Calculations on Ti3Rh5 (Pbam, No. 55) with r2SCAN, from the Fermi surface yield a mean free-carrier plasma frequency ω_pl of 3.09 eV.

With r2SCAN, from the Fermi surface, we obtain for LaNi2Al3 (Cmcm, No. 63) a mean free-carrier plasma frequency ω_pl of 3.22 eV.

With r2SCAN, from the Fermi surface, we obtain for Y2Ni15Cu2 (R-3m, No. 166) a mean free-carrier plasma frequency ω_pl of 3.12 eV.

Calculations on NbRh (P4/mmm, No. 123) with r2SCAN, from the Fermi surface yield a mean free-carrier plasma frequency ω_pl of 7.68 eV.

With r2SCAN, from the Fermi surface, we obtain for Fe2Al3 (I4/mmm, No. 139) a mean free-carrier plasma frequency ω_pl of 2.97 eV.

With r2SCAN, from the Fermi surface, we obtain for Rh5Si3 (Pbam) a mean free-carrier plasma frequency ω_pl of 2.75 eV.

Calculations on CeCu3Al2 (Cmmm, No. 65) with r2SCAN, from the Fermi surface yield a mean free-carrier plasma frequency ω_pl of 3.69 eV.

With r2SCAN, from the Fermi surface, we obtain for Ca2Rh12Ge7 (P-6, No. 174) a mean free-carrier plasma frequency ω_pl of 1.98 eV.

Calculations on Mg2TiRh3 (P-3m1, No. 164) with r2SCAN, from the Fermi surface yield a mean free-carrier plasma frequency ω_pl of 4.78 eV.

Calculations on Fe4Al3 (I4/mmm, No. 139) with r2SCAN, from the Fermi surface yield a mean free-carrier plasma frequency ω_pl of 3.06 eV.

Calculations on LaAl5 (Cmcm, No. 63) with r2SCAN, from the Fermi surface yield a mean free-carrier plasma frequency ω_pl of 4.26 eV.

Calculations on CaLaAl (P6_3/mmc, No. 194) with r2SCAN, from the Fermi surface yield a mean free-carrier plasma frequency ω_pl of 0.93 eV.

Calculations on Co2VGa (Fm-3m, No. 225) with r2SCAN, from the Fermi surface yield a mean free-carrier plasma frequency ω_pl of 2.81 eV.

Calculations on Co5Ga3 (Cmmm) with r2SCAN, from the Fermi surface yield a mean free-carrier plasma frequency ω_pl of 4.76 eV.

Calculations on TiGe (Pnma, No. 62) with r2SCAN, from the Fermi surface yield a mean free-carrier plasma frequency ω_pl of 2.02 eV.

Calculations on inverse Heusler Fe2CoGa with r2SCAN, from the Fermi surface yield a mean free-carrier plasma frequency ω_pl of 6.43 eV.